rigid-ion Morse (force field) run on BaSrZr2O6 (space group Fm-3m), +1.12% [110]/[001] shear strain finished: energy relative to the unstrained structure = 0.443 meV per atom, tangential stress = 0.869 GPa
r2SCAN meta-GGA run on Sr2HfTiO6 (space group Amm2), +3% equibiaxial strain in (100) finished: energy relative to the unstrained structure = 17.80 meV per atom, average in-plane normal stress (+ tensile, − compressive) = 6.620 GPa
PET-OMAD-S (machine-learned potential) run on Ru (ruthenium), +1.5% equibiaxial strain in (10-10) finished: energy relative to the unstrained structure = 11.98 meV per atom, average in-plane normal stress (+ tensile, − compressive) = 9.439 GPa
PET-OMat-S (machine-learned potential) run on wurtzite beryllium telluride, -2.25% equibiaxial strain in (0001) finished: energy relative to the unstrained structure = 10.48 meV per atom, average in-plane normal stress (+ tensile, − compressive) = -3.436 GPa
DFT (PBEsol) run on tetragonal barium titanate (space group P4mm), +1.5% biaxial strain parallel to (100), zero out-of-plane strain finished: energy relative to the unstrained structure = 5.157 meV per atom, average in-plane normal stress (+ tensile, − compressive) = 4.143 GPa
PET-OMat-S (machine-learned potential) run on WRuIr2O8 (space group Cmmm), -1% equibiaxial strain in (010) finished: energy relative to the unstrained structure = 4.498 meV per atom, average in-plane normal stress (+ tensile, − compressive) = -6.538 GPa
PET-OMat-S (machine-learned potential) run on CaPtGa (space group Pnma), under uniaxial strain of +2% in the [100] direction finished: energy relative to the unstrained structure = 1.902 meV per atom, applied uniaxial stress (σ > 0 for tension) = 1.455 GPa
PET-OMAD-S+D3(BJ) (machine-learned potential) run on CdHg2Zn2Te5 (space group Imm2), +2.25% strain along [100], no Poisson relaxation finished: energy relative to the unstrained structure = 3.404 meV per atom, applied uniaxial stress (σ > 0 for tension) = 1.565 GPa